Calculated properties

compound	space group	theory	magnetization M [μB per atom]
triclinic Mn₂₃FeO₃₂	P1̄	r²SCAN+U	0.34